1. added sulfur atom in amorphous Ti42Si8N50, in one cell, at the highest saddle of the easiest endless path, with nearby atoms Ti 2.15, Ti 2.33, Ti 2.52 Å away: r²SCAN (remark: a learned potential made the glass) net Bader charge of the sulfur atom -1.15 e, partial atomic volume Ω_S (rough estimate) 17.0 Å³, max. host atom displacement (N moves most) 1.39 Å
2. m-HfO2, S-on-O substitution next to a S-on-O substitution (SO–SO), charge 0, on the O site with 3 Hf at 2.04 to 2.14 Å, atom: S with 5 Hf at 2.39 to 3.25 Å, 7 O at 2.72 to 3.02 Å and 1 S at 2.92 Å, part of the defect: r²SCAN S Bader charge q (ground state) -1.12 e
3. AlN, S-on-N substitution next to a Zn-on-Al substitution (SN–ZnAl), charge 0, atom: S with 3 Al at 2.18 to 2.23 Å and 1 Zn at 2.25 Å, part of the defect: r²SCAN S Bader charge q (ground state) -1.57 e